First-principles data

Formula, Space group, Case, Method, Specific surface energy [J/m²]
ZnCoLa₃(111̄) surface, "C2/m, no. 12", nonmagnetic calculation, r2SCAN, 0.82